First-principles data

crystal  space group  system  method  remark  result
a single Pd adatom at a close-packed step of Ni(100)  -  -  transition-state theory on RPBE  the same calculation in r2SCAN+rVV10 missed its lab check on barriers; the prefactor is assumed, and may be tenfold off  step-down rate per path via exchange with a step-edge atom at 25 °C 0.0011 s⁻¹; step-down rate per path via exchange with a step-edge atom at 100 °C 1.4 s⁻¹; step-down rate per path via exchange with a step-edge atom at 250 °C 4600 s⁻¹; step-down rate per path via exchange with a step-edge atom at 400 °C 410000 s⁻¹
indium gallium zinc oxide  R3m, No. 160  Cr_Ga defect, modeled as ordered, net defect charge +1 e, 2S = 2, defects at 1 × 10²⁶ m⁻³, scattering by free carriers omitted  r²SCAN + T-matrix and Boltzmann transport  this method missed its lab check on dopants that give free carriers; the defect's scattering is probably a little low; leaves out scattering by the defect's spin or reorientation; the real, disordered material conducts heat much less well  c-axis lattice thermal conductivity κ_L at 300 K 16.9 W/m-K
monoclinic HfO2  P21/c  Ca on Hf's site next to Ta on Hf's site, charge -1, atom: Ca with 7 O at 2.20 to 2.40 Å, part of the defect  HSE06 ΔSCF on r²SCAN geometries  such values missed their lab check, which had only other elements  Ca 2p core-level binding energy shift relative to substitutional Ca on the Hf site in charge state -2 0.34 eV
a shorted capacitor of polar (Pca21) HfO2 (111) between Ru(0001) electrodes  -  6 cation planes thick, hcp Ru strained to fit the film, abrupt single-domain model, polarization counted from cubic fluorite, with 1/2 O added and 1/2 H added for each outermost cation at its top interface, polarized away from the top interface  PBEsol with a finer k-mesh on r²SCAN+rVV10 geometries  not checked against measurements; includes any change in the interface's reconstruction  ΔE (stoichiometric to hydroxylated interface, O₂ and H₂ references, 0 K, uncorrected) -2.74 eV per OH added
β-Si₃N₄(0001) with 6.0 × 10¹⁴ NH₂/cm² and 6.0 × 10¹⁴ NH/cm²  -  etch step (*N)2(*NH)Si(OCH3) + HCl(g) → (*N)2(*NH)SiCl + CH3OH(g) (HCl replacing OCH3), in-plane cell area of 1.50 nm²  r²SCAN+rVV10  a proton is already shared or passed in the adsorbed state  zero-point energy term in the adsorption energy of the pre-reaction complex 0.13 eV
a-Ga-Zn-O (cation ratio Ga:Zn = 1:1)  -  H atom (neighbours Zn at 1.67 Å (which has 3 O), Zn at 1.82 Å (3 O); nearest O at 2.52 and 2.82 Å) at an O vacancy holding one H (charge 0; as H on metal; the missing O was bonded to 1 Ga and 3 Zn; nearest metals Zn at 1.8 Å, Zn at 1.9 Å, Ga at 1.9 Å, Ga at 2.9 Å and Zn at 3.0 Å)  DFT (r2SCAN)  a learned potential made the glass; it may ionize in a larger cell; this form is never the stable one in HSE06  integrated s spin density within the atom's PAW sphere 0.042 electrons
gaseous Mo(NtBu)  -  name: (tert-butylimido)molybdenum  r²SCAN-D4//ωB97X-D3(BJ)  not checked against measurements; a ground state's spin is unsure; this method's vertical and adiabatic electronic energies are in an impossible order, so at least one is poor  adiabatic EA 1.02 eV
CH4 adsorbed on α-quartz SiO2(0001) with 9.7 F per nm²  -  coverage 0.70 per nm², intact  r²SCAN+rVV10  -  E_def(surface) 0.00 eV; adsorbate deformation energy 0.00 eV; interaction energy between the deformed adsorbate and the deformed surface -0.14 eV; ΔE_c,nl on adsorption (nonlocal dispersion term) -0.09 eV; adsorption ΔZPE 0.03 eV; maximum harmonic frequency of the adsorbate 3151 cm-1
initially bare Ge(100), with buckled dimers (p(2×2)), then modified (added HBr: 0.8 per nm²)  -  recoil ejection of Br from the surface, kick along the outward normal to the Br atom, which has 1 Br-Ge bond to the surface and is outermost, 1.28 nm² cell at 0 K, one trajectory after a recoil of 3.839 eV  r²SCAN molecular dynamics  -  potential energy change at 18.39 fs 0.68 eV; potential energy change at 38.19 fs 1.49 eV; potential energy change at 60.19 fs 2.11 eV; potential energy change at 90.99 fs 2.70 eV; potential energy change at 126.19 fs 2.96 eV
exit-channel complex of the gas-phase ligand exchange SnCl₄ + Al(N(CH₃)₂)3 → Sn(N(CH₃)₂)Cl₃ + Al(N(CH₃)₂)2Cl  -  spin multiplicity 1  r²SCAN-D4//ωB97X-D3(BJ)  not checked against measurements  H_rel (298 K, separated reactants as zero) -196.0 kJ/mol
Ti2N  P42/mnm  P migration by the interstitial mechanism, at rest P takes a site of N and pushes that atom out, in the fastest direction, along [001], under 1 bar of P2, as if the solution stayed dilute and no compound formed  r²SCAN+rVV10 + harmonic transition-state theory on rescaled r²SCAN geometries and vibrations  not checked against measurements; the lowest interstitial has a host atom off its site, which may take a high barrier to reach; in the undisturbed crystal it would dissolve less, bind to vacancies more strongly and perhaps move faster; one saddle of the network is mostly a move of host atoms, with an assumed prefactor; a lower path may have been missed; reaching this path from the most stable site may cost more; beyond the dilute limit, so only a formal value  log₁₀ of the permeability Φ (atoms m⁻¹ s⁻¹) at 100 °C 14.0; log₁₀ of the permeability Φ (atoms m⁻¹ s⁻¹) at 400 °C 15.1
wurtzite aluminum nitride  -  (Ga_Al + V_N) complex, net magnetization 1 μB (q = +2), 0 μB (q = +1)  HISS  such values missed their lab check  classical (Franck-Condon) emission energy for radiative electron capture at charge +2 3.95 eV; E_abs for electron photoemission to the conduction band from q = +1 (vertical) 6.42 eV; vertical optical emission energy, defect to valence band, charge +1 before capture 0.20 eV; vertical absorption energy for exciting a valence band electron to the defect at charge +2 2.67 eV
the reaction Ir(MeCp)(cod)* → Ir(cod)* + (MeCp)* on Ir(111) precovered with 3.7 NH per nm²  -  1.61 nm² cell, cod: 1,5-cyclooctadiene  harmonic transition-state theory on r²SCAN+rVV10//rev-vdW-DF2  the same calculation in rev-vdW-DF2 missed its lab check on clean surfaces' barriers; the layer has a lower arrangement that the search missed; the barrier may be too high, as the path starts above the reactants' lowest state; the search may have missed a lower arrangement of the layer; the saddle is mainly another motion than the bond's breaking; may be too fast, as any rise to the separated fragments isn't counted  log₁₀ of the forward rate constant k_f (s⁻¹) at 200 °C -1.9; log₁₀ of the forward rate constant k_f (s⁻¹) at 300 °C 0.7; log₁₀ of the forward rate constant k_f (s⁻¹) at 400 °C 2.5; log10 of the reactive sticking coefficient at 300 °C, neglecting site blocking by the layer -6.1
MgCp2 adsorbed on bare β-Ga2O3(010)  -  molecular adsorption, coverage 0.73 nm⁻²  r²SCAN+rVV10  partly dissociated, with a bond stretched by over 18%; the surface is metastable, as it has a lower form; a bond of the surface opens  largest change in Mg-C bond length on adsorption 1.710 Å; largest change in C-C bond length on adsorption 0.075 Å; largest change in C-H bond length on adsorption 0.015 Å
clean Cu₂O(111) surface  -  O atom (in C2F3O2; bonded to C; accepting an H bond from O) of reacted CF3COOH (split into C2F3O2 (on Cu) and H (on O)), θ = 0.81 nm⁻²  PBEsol ΔSCF on r²SCAN+rVV10 geometries  its lab check passed, but had no case like this; another termination may be more stable; the surface is metastable, as it has a lower form; includes a rearrangement of the slab; other products may be lower; less sure, as electrons probably drifted into a level that the hole pulls down  O 1s BE (vs. E_vac of the adsorbate-free surface, one-point calibration to experiment) 537.08 eV; E_B(O 1s) − E_B(substrate O 1s) 1.07 eV
cyclo[C(CH₃)(SiCl₃)CHCHCHCH]* → (MeCp)* + SiCl₃* on the Si-terminated ZrSi₂(021) surface (axes c < a < b)  -  -  RPBE//rev-vdW-DF2  further bonds break past the saddle  apparent activation barrier, referenced to the gas-phase reactant 1.53 eV
an O vacancy with added N near the interface of amorphous HfO2 on amorphous SiO2  -  5.5 Å into the amorphous HfO2 from interface 1  hybrid DFT (HSE06)  one site in one model; shallow levels aren't counted; the passivant doesn't stay bonded at the defect; the defect moves or rebonds away from this site; includes a wider rearrangement of the stack; a more oxidized form may be more stable  stable charge state at the VBM of amorphous HfO₂ 5 e; q at E_F = E_CBM of amorphous HfO₂ -1 e
(V_O + F) complex near the interface of an amorphous Al₂O₃ layer on SnO(001)  -  depth in a-Al₂O₃ = 1.1 Å, relative to interface 1  r²SCAN+rVV10  one site in one model; not checked against measurements  E_pass (vs. F₂ molecules, E_F at SnO midgap, exothermic if negative) -6.04 eV; passivation energy ΔE_pass with HF as precursor and 1/2 H₂ as by-product (negative = exothermic), E_F at midgap of SnO -3.23 eV
hydroxylated (001) surface of anatase TiO₂, bearing 4.7 terminal OH groups per square nanometre  -  reaction O-TiBr3* + H2O → O-TiBr2(OH)* + HBr (co-reactant's ligand exchange; following O-H* + TiBr4 → O-TiBr3* + HBr; the grafted Ti is bonded to one O and one OH of the surface), surface supercell of 1.28 nm²  rev-vdW-DF2//r²SCAN+rVV10  not checked against measurements  E_ads before reaction (negative = bound) -0.62 eV; reaction energy after desorption of the gaseous product, relative to the separated reactants 0.12 eV; ΔE_rxn from the separated reactants to the separated products, at the most favourable site found -0.09 eV; reaction energy excluding product desorption (separated reactants to adsorbed products) -0.21 eV; E_des (product) 0.33 eV
4H-silicon carbide  P6₃mc, No. 186  Coᵢ defect, 4H polytype, charge +1, 2 unpaired electrons, no free-carrier scattering, 1e20 defects/cm³, 300 K, RTA  r²SCAN + T-matrix and Boltzmann transport  this method missed its lab check on dopants that give free carriers; the defect's scattering is probably a little low; leaves out scattering by the defect's spin or reorientation  phonon frequency f_50 at 50% of the accumulated κ_ph 2.6 THz; Λ_ph at 50% cumulative κ_ph 1500 nm
ScF₃(100) slab at its fivefold-coordinated site  -  reaction Sc(OiPr)2* + F* + iPrOH(g) → Sc(OiPr)3* + HF(g) at a top Sc atom (originally bonded to 5 F), cell area 1.62 nm²  rev-vdW-DF2//r²SCAN+rVV10  not checked against measurements; a state may be metastable; includes a rearrangement of the surface  ligand uptake energy (negative = exothermic) 0.79 eV
an extra B atom in amorphous Al60Ti40  -  in one cell, at the highest saddle of the easiest endless path, with nearby atoms Ti 2.08, Al 2.10, Al 2.13, Ti 2.14, Ti 2.14 Å away  DFT (r2SCAN)  a learned potential made the glass; no mode is imaginary here, as the unstable one also moves the host  lowest of the three B vibrational frequencies with host atoms fixed 313 cm-1; intermediate of the three vibrational eigenfrequencies of the B atom in a static host 576 cm-1; ν_max of the three B modes (host fixed) 626 cm-1
W(110) (clean surface)  -  C atom (in C5H13O2Si; bonded to 2 H, C and Si) of reacted Si(nPr)(OMe)3 (split into C5H13O2Si (on W) and CH3O (on W)), θ = 0.67 nm⁻²  PBEsol ΔSCF on r²SCAN+rVV10 geometries  not checked against measurements; other products may be lower  core-level C 1s binding-energy shift (relative to C bonded to 2 H, C and Si in gaseous Si(nPr)(OMe)3, after adding the adsorbate-free surface's work function) -0.63 eV
theta-aluminum oxide  C2/m, No. 12  (F_O + Mg_Al) complex, charge +1, spin 1/2, on the O site with 3 Al at a mean 1.83 Å and the Al site with 6 O at a mean 1.93 Å, about C1 symmetry, nucleus: F with 2 Al at 1.78 to 2.09 Å and 1 Mg at 2.13 Å, part of the defect, 3.11 Å from the atom with the most spin  PBEsol on HSE06 geometries  HSE06, which gave the structure, may spread the hole too far  net spin within the atom's Voronoi cell 0.000 electrons
a-SiOₓ (x = 1.75, Si₄₀O₇₀ model)  -  reaction Si-Si + HBr → Si-Br + H-Si of one molecule with one Si-Si bond, representative site, bond length 2.35 Å, first shell of attacked Si: 3 O + 1 Si, first shell of leaving Si: 3 O + 1 Si at 106°, 109°, 117° to the bond  transition-state theory on r²SCAN+rVV10  not checked against measurements; the glass is a bond-switching model; other bonds change too; no tunnelling or back reaction  lg A at 25 °C (prefactor A in s⁻¹, incl. ZPVE contribution) 12.2; log10 of the rate constant in s⁻¹ from the pre-reaction complex at 400 °C -2.1; base-10 logarithm of the per-bond reaction rate in s⁻¹ under equilibrium with the gas phase (p = 1 bar, T = 400 °C) -8.4; lg A at 400 °C (prefactor A in s⁻¹, incl. ZPVE contribution) 12.1; log10 of the rate constant in s⁻¹ from the pre-reaction complex at 900 °C 3.9; base-10 logarithm of the per-bond reaction rate in s⁻¹ under equilibrium with the gas phase (p = 1 bar, T = 900 °C) -2.5
HfZrO4  Pc  N on O's site next to Si on Hf's site, polar orthorhombic phase, Hf and Zr in alternate (001) planes, charge 0, spin 1/2, on the O site with 2 Hf and 1 Zr at a mean 2.11 Å, about C1 symmetry, nucleus: O with 2 Zr at 2.11 to 2.34 Å and 2 Hf at 2.15 to 2.22 Å, 2.9 Å from the atom with the most spin  r²SCAN on HSE06 geometries  this charge is never the stable one; in a test radical the isotropic part was over 25% off the all-electron value  a_iso(¹⁷O) -7.41 MHz; ¹⁷O anisotropic hfi parameter (A∥ − a)/2 -3.11 MHz
amorphous In-Ga-Zn oxide (In:Ga:Zn = 1:4:1)  -  O atom (bonded to 3 Ga; 3.78 Å from the defect) at an O vacancy holding one H (charge -1; as H on metal; the missing O was bonded to 2 Ga; nearest metals Ga at 1.9 Å, Ga at 2.3 Å, Zn at 2.6 Å, Ga at 2.9 Å and Zn at 3.0 Å)  DFT (r2SCAN)  such values missed their lab check; a learned potential made the glass; metals trap two of the electrons, and in HSE06 such forms are almost never as stable as charge +1; the sign means little, as η is near 1  ¹⁷O quadrupole coupling constant (C_Q) 5.23 MHz; electric-field-gradient (EFG) asymmetry η 0.91
hydrogen-passivated Si₀.₅Ge₀.₅(100)-2×1 surface with a single H bonded to every dimer atom  -  etch step (*Si)Si(OH)3 + H2O(g) → *SiH + Si(OH)4(g) (H2O breaking the last Si-Si back bond; once the site has reacted with 2 H2O), reactant geometry at the Si center: r(Si-O) = 1.63, 1.64, 1.64 Å, r(Si-Si) = 2.35 Å, the 2.35 Å bond dissociates, in-plane cell area 1.22 nm²  HSE06-D3(BJ)//r²SCAN+rVV10 with a ωB97M-V cluster correction  not checked against measurements; may include the relief of strain in an etched pit; one random arrangement of the alloy  relative energy of the separated products (separated reactants = 0) -1.05 eV; final-state energy relative to the separated reactants (products still adsorbed) -1.55 eV; energy required to desorb the volatile reaction product 0.50 eV
wurtzite zinc oxide  -  (Cu_Zn + Mg_Zn) complex, spin-1 center in the +1 charge state, symmetry close to C1  hybrid DFT (HSE06)  -  combined contribution of all copper atoms to the net spin magnetisation 1.01 electrons; combined contribution of all magnesium atoms to the net spin magnetisation 0.00 electrons; combined contribution of all oxygen atoms to the net spin magnetisation 0.96 electrons; combined contribution of all zinc atoms to the net spin magnetisation 0.04 electrons
the aqueous cleavage of the B-O bond of BF2-OSi(OH)3 (a cluster model of borosilicate glass) by H2PO4⁻  -  3 further explicit waters, etchant at 1 mol/L, associative path  ωB97M-V/SMD//B3LYP-D4  this method missed its lab check  Gibbs energy change ΔG for forming the prereaction complex from the separated reactants at 25 °C -3.6 kJ/mol; G(adduct intermediate) − G(separated reactants) at 25 °C -61.6 kJ/mol; product-complex free energy at 25 °C, referenced to the free reactants -59.5 kJ/mol
wet-chemical oxidation of silicon by an aqueous HCl/H₂O₂ mixture as modeled at the Si-Si bond of the SiH₂(OH)-SiH₃ cluster  -  3 extra explicit H2O, preassociated etchant at 1 mol/L, multistep oxidation  ωB97M-V/C-PCM//B3LYP-D4  this method missed its lab check  effective activation Gibbs energy at 25 °C (maximum rise above the lowest preceding minimum, reactants included) 91.2 kJ/mol; decadic logarithm of the Eyring–Polanyi rate per bond in s⁻¹ at 25 °C with the pre-formed etchant complex at 1 mol dm⁻³ -3.2
additional germanium atom in the amorphous Ta₄N₅ matrix  -  seeded in the largest open-volume sites and relaxed, site-averaged  DFT (r2SCAN)  this method missed its lab check; a learned potential made the glass; other atoms move most in some hops; some hops end in hardly any well; single hops understate the barrier to diffusion  lowest single-hop migration barrier 2.27 eV